Within r²SCAN, Cs2RbScBr6 (Fm-3m) is found to have a ΔE_f of -2.03 eV atom⁻¹.

lutetium nickelate (P-1, no. 2) was studied in r²SCAN+U, where its ρ equals 7.99 g/cm^3 and its density of states at the Fermi level equals 0.029 per eV per atom.

Within r²SCAN, Cu3Mn3Ta2O12 (Cm, no. 8) is found to have an atomic volume of 10.4 Å³/atom.

Within GGA-PBEsol, RbNaO (P4/nmm) is found to have a net spin moment of 0.00 Bohr magnetons per atom.

NaBiO2 (C2/c, no. 15) was studied in HSE, where its computed smallest direct gap equals 1.88 eV.

K2CaNiF6 (Fm-3m, no. 225) was studied in r²SCAN, where its ρ equals 3.26 g/cm^3, its energy relative to competing phases equals 23 meV per atom and its cohesive energy equals 4.54 eV atom⁻¹.

Y4MnFe3O12 (P-1, no. 2) was studied in r²SCAN, where its maximum local magnetic moment equals 3.80 μB, its saturation magnetic polarisation J_s equals 0.05 T and its energy advantage of parallel spin alignment over the best alternative arrangement equals -201 meV per magnetic atom.

RbSrBi (R-3m, no. 166) was studied in r²SCAN, where its ΔE_f equals -0.84 eV atom⁻¹.